First-principles data

compound & case & method & remark & result \\
\hline
Si dangling bond with mixed Ge/O/Si backbonding near the interface of a HfO$_2$/SiO$_2$ stack on Si$_{0.75}$Ge$_{0.25}$(001) pseudomorphic to Si & 0.6 Å into the Si0.75Ge0.25 from interface 1, the upper (001) face of Si0.75Ge0.25 against SiO2, total charge 0, reaction: Si• + HF → Si-F + H & LC-ωPBE & one path at one site in one model; the released atom ends up bonded, not free; an end point may not be fully relaxed; the reactants have a lower arrangement; not checked against measurements & activation barrier in the forward direction 1.36 eV; reaction energy -0.81 eV \\
O₂Si-back-bonded Si dangling bond near the SiO$_2$/Si(110) interface & 1.4 Å into the amorphous SiO2 from interface 1, total charge 0, reaction: Si• + H2 → Si-H + H & LC-ωPBE & one path at one site in one model; the released atom ends up bonded, not free; the same calculation in HSE06 missed its lab check & activation barrier in the forward direction 0.78 eV; energy of the transition state relative to the final state 0.65 eV; reaction energy 0.13 eV \\
Si dangling bond backed by two C and one N near the nitrided SiO$_2$/4H-SiC(11-20) interface & 0.6 Å into the 4H-SiC from interface 1, total charge 0, reaction: Si-F + H2O → Si-OH + HF & hybrid DFT (HSE06) & one path at one site in one model; an end point may not be fully relaxed; more than one step, with one saddle converged; the path dips below its start; the reactants have a lower arrangement; not checked against measurements & activation barrier in the forward direction 1.16 eV \\
regular Si-O bond near the boundary between an amorphous SiO$_2$ layer and its amorphous InGaZnO$_4$ underlayer (model 2) & 2.1 Å into the amorphous SiO2 from interface 1, total charge 0, reaction: Si-O + HCl → Si-Cl + H-O & r2SCAN+rVV10 & one path at one site in one model; may include a change elsewhere in the stack; not checked against measurements & activation barrier in the forward direction 1.54 eV; energy of the transition state relative to the final state 0.25 eV; reaction energy 1.30 eV \\